Simulation summary

| crystal | functional | breaking Ru-C bond distance at the TS [Å] | TS imaginary mode frequency with a frozen slab (absolute value) [cm-1] | net QTAIM charge on the adsorbate in the transition state [e] | ΔE_ZPE‡ for the forward reaction [eV] |
|---|---|---|---|---|---|
| decomposition of surface-bound Ru(cyclo-CCHCHCHCH) to adsorbed Ru and adsorbed cyclo-CCHCHCHCH on ruthenium (10-11) | rev-vdW-DF2 | 2.60 | 130 | -0.56 | -0.05 |